Q: What does r2SCAN+rVV10 give for atomic Br adsorbed on hydroxylated α-Al2O3(0001), with 15.3 bridging OH per nm² (coverage 0.73 per nm²)?
A: The deformation energy of the surface is 0.15 eV, the interaction energy of the deformed adsorbate and surface is -1.14 eV, the nonlocal dispersion term of the adsorption energy is -0.15 eV, the zero-point energy change on adsorption is 0.01 eV and the highest harmonic wavenumber of the adsorbate is 115 cm-1.

Task: estimate the r2SCAN+rVV10 result for SrCp2 adsorbed on bare Cu(111) (intact molecule, surface coverage 1.14 nm^-2).
Answer: deformation energy of the surface 0.14 eV, deformation energy of the adsorbate 0.41 eV, interaction energy of the deformed adsorbate and surface -1.94 eV and nonlocal dispersion term of the adsorption energy -0.73 eV

Q: What does r2SCAN+rVV10 give for CF2 adsorbed on amorphous SiO2 with 4.1 OH per nm² (coverage 0.69 per nm², intact) (remark: one small patch, and a learned potential made the glass; the surface is metastable, as it has a lower form; at best metastable, as a reacted form is lower in r2SCAN+rVV10)?
A: The deformation energy of the surface is 0.04 eV, the deformation energy of the adsorbate is 0.01 eV, the interaction energy of the deformed adsorbate and surface is -0.61 eV, the nonlocal dispersion term of the adsorption energy is -0.13 eV, the zero-point energy change on adsorption is 0.05 eV and the highest harmonic wavenumber of the adsorbate is 1276 cm-1.

Task: estimate the r2SCAN+rVV10 result for NEt3 adsorbed on TiN(111), with a full layer of O in the places of the next N (intact molecule, surface coverage 1.08 nm^-2) (remark: an idealized termination; a bond of the surface opens).
Answer: deformation energy of the surface 1.46 eV, deformation energy of the adsorbate 0.25 eV, interaction energy of the deformed adsorbate and surface -2.98 eV and nonlocal dispersion term of the adsorption energy -0.46 eV

Q: What does r2SCAN+rVV10 give for H2S adsorbed on amorphous Si3N4 with 4.3 F and 4.3 NH per nm² (coverage 0.86 per nm², intact) (remark: one small patch, and a learned potential made the glass; the surface is metastable, as it has a lower form)?
A: The deformation energy of the surface is 0.03 eV, the deformation energy of the adsorbate is 0.00 eV, the interaction energy of the deformed adsorbate and surface is -0.45 eV, the nonlocal dispersion term of the adsorption energy is -0.13 eV, the zero-point energy change on adsorption is 0.06 eV and the highest harmonic wavenumber of the adsorbate is 2695 cm-1.

Q: What does r2SCAN+rVV10 give for Ti(NMe2)4 adsorbed on Si(100)-(2×1), with one Cl on each dimer atom (intact molecule, surface coverage 0.85 nm^-2) (remark: the gap nearly closes, so it's sensitive to the cell and method)?
A: The deformation energy of the surface is 0.00 eV, the deformation energy of the adsorbate is 0.02 eV, the interaction energy of the deformed adsorbate and surface is -0.60 eV and the nonlocal dispersion term of the adsorption energy is -0.45 eV.

Task: estimate the r2SCAN+rVV10 result for SiMe2(NMe2)2 adsorbed on bare monoclinic HfO2(-111) (intact molecule, surface coverage 0.76 nm^-2) (remark: at best metastable, as a reacted form is lower in r2SCAN+rVV10).
Answer: deformation energy of the surface 0.36 eV, deformation energy of the adsorbate 0.73 eV, interaction energy of the deformed adsorbate and surface -2.93 eV and nonlocal dispersion term of the adsorption energy -0.80 eV

Task: estimate the r2SCAN+rVV10 result for ZrCp(NMe2)3 adsorbed on bare anatase TiO2(101) (intact molecule, surface coverage 0.52 nm^-2).
Answer: deformation energy of the surface 1.87 eV, deformation energy of the adsorbate 3.16 eV, interaction energy of the deformed adsorbate and surface -6.83 eV and nonlocal dispersion term of the adsorption energy -1.11 eV

Task: estimate the r2SCAN+rVV10 result for NH3 adsorbed on hydroxylated monoclinic ZrO2(001), with 7.5 bridging OH per nm² (coverage 0.93 per nm², intact).
Answer: deformation energy of the surface 0.34 eV, deformation energy of the adsorbate 0.01 eV, interaction energy of the deformed adsorbate and surface -1.46 eV, nonlocal dispersion term of the adsorption energy -0.18 eV, zero-point energy change on adsorption 0.13 eV and highest harmonic wavenumber of the adsorbate 3566 cm-1